Crystal; Space group; Case; Functional; Remark; Result
diamond cubic Si; Fd-3m; Bi on Si's site next to Sb on Si's site, net spin 0 μB at charge +2 and 1 μB at charge +1; HISS; "the pair isn't bound at some charges; from an extrapolated curve; such barriers missed their lab check, and real ones can be far lower"; classical activation energy for hole capture at charge +1, from the CC diagram 1.71 eV
GaAs; -; vacancy–Te complex (V_Ga–Te_As), total magnetization (μB): 2 for q = 0, 1 for q = -1; DFT-HSE06; "from an extrapolated curve; such barriers missed their lab check, and real ones can be far lower"; "ΔEb for electron capture, q = 0 (classical, from potential energy curves along the configuration coordinate) 0.92 eV; electron capture barrier from Marcus theory (initial charge state 0) 1.34 eV; classical activation energy for hole capture at charge -1, from the CC diagram 0.07 eV; Marcus-theory energy barrier to hole capture, initial charge -1 0.04 eV"
3C-SiC; -; Sc incorporated on the Si sublattice, total magnetization (μB): 1 for q = 0, 0 for q = -1; DFT-r2SCAN; such barriers missed their lab check, and real ones can be far lower; ΔEb for electron capture, q = 0 (classical, from potential energy curves along the configuration coordinate) 0.55 eV
A-La2O3; -; C incorporated on the O sublattice, total magnetization (μB): 1 for q = +5, 0 for q = +4, metastable minimum for q = +4; DFT-HSE06; "one charge is never the lowest (negative U); an unsure charge correction; such barriers missed their lab check, and real ones can be far lower"; "ΔEb for electron capture, q = +5 (classical, from potential energy curves along the configuration coordinate) 0.53 eV; electron capture barrier from Marcus theory (initial charge state +5) 0.23 eV"
beta-Ga2O3; C2/m; C on O's site next to a vacancy of O, on the O site with 4 Ga neighbours at a mean 2.01 Å and the O site with 3 Ga neighbours at a mean 1.87 Å, net spin 0 μB at charge +2 and 1 μB at charge +1, in a metastable form at charge +1; DD-r²SCAN; "one charge is never the lowest (negative U); one vibration describes it poorly; from an extrapolated curve; such barriers missed their lab check, and real ones can be far lower"; "ΔEb for electron capture, q = +2 (classical, from potential energy curves along the configuration coordinate) 0.06 eV; electron capture barrier from Marcus theory (initial charge state +2) 0.06 eV"
wurtzite ZnO; P63mc; In on Zn's site next to a vacancy of O, net spin 0 μB at charge +3 and 1 μB at charge +2, in a metastable form at charge +2; DFT-HSE06; "one charge is never the lowest (negative U); the pair isn't bound at some charges; one vibration describes it poorly; such barriers missed their lab check, and real ones can be far lower"; classical activation energy for hole capture at charge +2, from the CC diagram 0.07 eV
cubic Y2O3; Ia-3; Ni incorporated on the Y sublattice, 6-fold O-coordinated Y site, mean distance 2.28 Å, total magnetic moment 1 μB for q = -2 and 0 μB for q = -3, metastable configuration for q = -2; DFT-HSE06; "it has rearranged away from the named sites; such barriers missed their lab check, and real ones can be far lower"; "ΔEb for electron capture, q = -2 (classical, from potential energy curves along the configuration coordinate) 0.13 eV; electron capture barrier from Marcus theory (initial charge state -2) 0.12 eV"
HfZrO4; Pc; H–W complex (H_i–W_Hf), total magnetization (μB): 1 for q = +2, 2 for q = +1, metastable minimum for q = +2; DFT-r2SCAN; "the pair isn't bound at some charges; the host also self-traps holes; from an extrapolated curve; such barriers missed their lab check, and real ones can be far lower"; classical activation energy for hole capture at charge +1, from the CC diagram 0.78 eV
C; Fd-3m; B on C's site next to a vacancy of C, net spin 1 μB at charge -2 and 0 μB at charge -3; DD-r²SCAN; "the pair isn't bound at some charges; an unsure charge correction; such barriers missed their lab check, and real ones can be far lower"; "ΔEb for electron capture, q = -2 (classical, from potential energy curves along the configuration coordinate) 0.02 eV; electron capture barrier from Marcus theory (initial charge state -2) 0.01 eV"
HfSiO4; I41/amd; Cu on Hf's site, net spin 4 μB at charge +1 and 3 μB at charge 0; DD-r²SCAN; "the same atoms are lower as another defect; the spin is unsure; the carrier changes its orbital on the way; a real capture probably passes through an excited state; from an extrapolated curve; such barriers missed their lab check, and real ones can be far lower"; classical activation energy for hole capture at charge 0, from the CC diagram 0.00 eV
AlN; -; W incorporated on the Al sublattice, total magnetization (μB): 4 for q = -1, 5 for q = -2; DFT-HSE06; "the carrier changes its orbital on the way; such barriers missed their lab check, and real ones can be far lower"; "ΔEb for electron capture, q = -1 (classical, from potential energy curves along the configuration coordinate) 0.09 eV; electron capture barrier from Marcus theory (initial charge state -1) 0.08 eV"
rhombohedral LaAlO3; R-3c; Ca on La's site, net spin 1 μB at charge 0 and 0 μB at charge -1; DD-r²SCAN; "from an extrapolated curve; such barriers missed their lab check, and real ones can be far lower"; "classical activation energy for hole capture at charge -1, from the CC diagram 0.02 eV; Marcus-theory energy barrier to hole capture, initial charge -1 0.04 eV"
hexagonal GeO2; -; Ge vacancy, total magnetization (μB): 0 for q = 0, 1 for q = -1, metastable minimum for q = -1; DFT-r2SCAN; "one charge is never the lowest (negative U); from an extrapolated curve; such barriers missed their lab check, and real ones can be far lower"; "ΔEb for electron capture, q = 0 (classical, from potential energy curves along the configuration coordinate) 0.33 eV; electron capture barrier from Marcus theory (initial charge state 0) 0.30 eV; Marcus-theory energy barrier to hole capture, initial charge -1 0.87 eV"
anatase TiO2; I41/amd; Mg on Ti's site, net spin 1 μB at charge +1 and 0 μB at charge 0; DFT-HSE06; "the same atoms are lower as another defect; such barriers missed their lab check, and real ones can be far lower"; ΔEb for electron capture, q = +1 (classical, from potential energy curves along the configuration coordinate) 0.30 eV
zinc-blende GaP; F-43m; interstitial P, net spin 0 μB at charge +1 and 1 μB at charge 0, in a metastable form at charge 0; DFT-HSE06; "the carrier changes its orbital on the way; from an extrapolated curve; such barriers missed their lab check, and real ones can be far lower"; classical activation energy for hole capture at charge 0, from the CC diagram 1.30 eV
GaN; -; N–In complex (N_i–In_Ga), total magnetization (μB): 2 for q = +1, 1 for q = 0, metastable minimum for q = 0; HISS; "the pair isn't bound at some charges; such barriers missed their lab check, and real ones can be far lower"; "classical activation energy for hole capture at charge 0, from the CC diagram 0.46 eV; Marcus-theory energy barrier to hole capture, initial charge 0 0.48 eV"
cassiterite (SnO2); -; Sn vacancy, total magnetization (μB): 1 for q = -1, 2 for q = -2, metastable minimum for q = -1; DFT-HSE06; "may be a broken-symmetry spin state; one charge is never the lowest (negative U); the carrier changes its orbital on the way; from an extrapolated curve; such barriers missed their lab check, and real ones can be far lower"; classical activation energy for hole capture at charge -2, from the CC diagram 0.13 eV
c-In2O3; -; H–N complex (H_i–N_O), total magnetization (μB): 1 for q = +3, 0 for q = +2, metastable minimum for q = +2; DD-r²SCAN; "it has rearranged away from the named sites; one charge is never the lowest (negative U); the pair isn't bound at some charges; the host also self-traps holes; such barriers missed their lab check, and real ones can be far lower"; "classical activation energy for hole capture at charge +2, from the CC diagram 0.09 eV; Marcus-theory energy barrier to hole capture, initial charge +2 0.03 eV"
Ge; -; C–C complex (C_Ge–C_Ge), total magnetization (μB): 0 for q = 0, 1 for q = -1; HISS; "a lower electronic state was found; the pair isn't bound at some charges; one vibration describes it poorly; from an extrapolated curve; such barriers missed their lab check, and real ones can be far lower"; ΔEb for electron capture, q = 0 (classical, from potential energy curves along the configuration coordinate) 0.43 eV
monoclinic ZrO2; P21/c; Au incorporated on the Zr sublattice, total magnetization (μB): 1 for q = -2, 0 for q = -3, metastable minimum for q = -2; HISS; "it has rearranged away from the named sites; one vibration describes it poorly; the host also self-traps holes; such barriers missed their lab check, and real ones can be far lower"; "classical activation energy for hole capture at charge -3, from the CC diagram 1.88 eV; Marcus-theory energy barrier to hole capture, initial charge -3 0.48 eV"
Cu2O; Pn-3m; N on O's site, net spin 1 μB at charge 0 and 0 μB at charge -1; DD-r²SCAN; "from an extrapolated curve; such barriers missed their lab check, and real ones can be far lower"; classical activation energy for hole capture at charge -1, from the CC diagram 1.63 eV
BN; F-43m; B-on-N antisite, total magnetization (μB): 1 for q = -1, 0 for q = -2; DFT-HSE06; "the carrier changes its orbital on the way; such barriers missed their lab check, and real ones can be far lower"; "ΔEb for electron capture, q = -1 (classical, from potential energy curves along the configuration coordinate) 0.45 eV; electron capture barrier from Marcus theory (initial charge state -1) 0.46 eV"
ZnSe; -; As incorporated on the Se sublattice, total magnetization (μB): 0 for q = +1, 1 for q = 0; DD-r²SCAN; "one vibration describes it poorly; from an extrapolated curve; such barriers missed their lab check, and real ones can be far lower"; "ΔEb for electron capture, q = +1 (classical, from potential energy curves along the configuration coordinate) 0.00 eV; classical activation energy for hole capture at charge 0, from the CC diagram 0.09 eV"
MgO; -; vanadium incorporated on the Mg sublattice, total magnetization (μB): 2 for q = +1, 3 for q = 0; DD-r²SCAN; such barriers missed their lab check, and real ones can be far lower; "ΔEb for electron capture, q = +1 (classical, from potential energy curves along the configuration coordinate) 1.34 eV; electron capture barrier from Marcus theory (initial charge state +1) 1.33 eV; classical activation energy for hole capture at charge 0, from the CC diagram 2.10 eV; Marcus-theory energy barrier to hole capture, initial charge 0 1.87 eV"
2H-WSe2; P63/mmc; N on Se's site, net spin 1 μB at charge 0 and 0 μB at charge -1; HISS; "from an extrapolated curve; such barriers missed their lab check, and real ones can be far lower"; classical activation energy for hole capture at charge -1, from the CC diagram 0.95 eV
alpha-Al2O3; R-3c; Co incorporated on the Al sublattice, total magnetization (μB): 2 for q = 0, 3 for q = -1, metastable minimum for q = 0; DD-r²SCAN; "a lower electronic state was found; from an extrapolated curve; such barriers missed their lab check, and real ones can be far lower"; classical activation energy for hole capture at charge -1, from the CC diagram 0.63 eV
zinc-blende SiGe; -; H–vacancy complex (H_i–V_Ge), ordered alloy, total magnetic moment 0 μB for q = -1 and 1 μB for q = -2; DFT-r2SCAN; "the same atoms are lower as another defect; the spin is unsure; such barriers missed their lab check, and real ones can be far lower"; "ΔEb for electron capture, q = -1 (classical, from potential energy curves along the configuration coordinate) 0.03 eV; electron capture barrier from Marcus theory (initial charge state -1) 0.03 eV; Marcus-theory energy barrier to hole capture, initial charge -2 0.75 eV"
monoclinic HfO2; P21/c; N on O's site next to N on O's site, on the O site with 4 Hf neighbours at a mean 2.20 Å and the O site with 4 Hf neighbours at a mean 2.20 Å, net spin 0 μB at charge 0 and 1 μB at charge -1, in a metastable form at charge 0; DD-r²SCAN; "one charge is never the lowest (negative U); a lower electronic state was found; the carrier changes its orbital on the way; the host also self-traps holes; such barriers missed their lab check, and real ones can be far lower"; "classical activation energy for hole capture at charge -1, from the CC diagram 0.19 eV; Marcus-theory energy barrier to hole capture, initial charge -1 0.00 eV"
sinoite (Si2N2O); -; P incorporated on the Si sublattice, total magnetization (μB): 0 for q = +1, 1 for q = 0; DFT-HSE06; "one charge is never the lowest (negative U); from an extrapolated curve; such barriers missed their lab check, and real ones can be far lower"; "ΔEb for electron capture, q = +1 (classical, from potential energy curves along the configuration coordinate) 0.17 eV; electron capture barrier from Marcus theory (initial charge state +1) 0.18 eV; Marcus-theory energy barrier to hole capture, initial charge 0 0.77 eV"
InGaZnO4; P2/m; Zn on Ga's site next to a vacancy of Ga, with its cations ordered, net spin 1 μB at charge -1 and 0 μB at charge -2; DFT-r2SCAN; "one charge is never the lowest (negative U); the spin is unsure; the pair isn't bound at some charges; one vibration describes it poorly; such barriers missed their lab check, and real ones can be far lower"; ΔEb for electron capture, q = -1 (classical, from potential energy curves along the configuration coordinate) 0.14 eV
zinc-blende InP; F-43m; Ge on P's site, net spin 1 μB at charge 0 and 0 μB at charge -1; HISS; such barriers missed their lab check, and real ones can be far lower; ΔEb for electron capture, q = 0 (classical, from potential energy curves along the configuration coordinate) 0.55 eV